bixbyite La2O3 by an optimally tuned hybrid (PBE-based, with a spin-orbit correction) -> excess of the minimum direct energy gap over Eg as predicted by the optimally tuned hybrid 0.12 eV
trigonal BaSb2O6 (space group P-31m) by an optimally tuned hybrid (PBE-based, with a spin-orbit correction) -> excess of the minimum direct energy gap over Eg as predicted by the optimally tuned hybrid 0.08 eV
tetragonal Cd2SnSiAs4 (space group I-4) by an optimally tuned hybrid (PBE-based, with a spin-orbit correction) -> excess of the minimum direct energy gap over Eg as predicted by the optimally tuned hybrid 0.00 eV
monoclinic Cu2Al2TeSe3 (space group C2) by an optimally tuned hybrid (PBE-based, with a spin-orbit correction) -> excess of the minimum direct energy gap over Eg as predicted by the optimally tuned hybrid 0.00 eV
SrLuCuSe3 (space group Cmcm) by an optimally tuned hybrid (PBE-based, with a spin-orbit correction) -> excess of the minimum direct energy gap over Eg as predicted by the optimally tuned hybrid 0.29 eV
tetragonal MgCdSi2As4 (space group I-4) by an optimally tuned hybrid (PBE-based, with a spin-orbit correction) -> excess of the minimum direct energy gap over Eg as predicted by the optimally tuned hybrid 0.02 eV
monoclinic SrCaLaBiO6 (space group P21) by an optimally tuned hybrid (PBE-based, with a spin-orbit correction) -> excess of the minimum direct energy gap over Eg as predicted by the optimally tuned hybrid 0.18 eV
GaAl3N4 (space group Pm) by an optimally tuned hybrid (PBE-based, with a spin-orbit correction) -> excess of the minimum direct energy gap over Eg as predicted by the optimally tuned hybrid 0.00 eV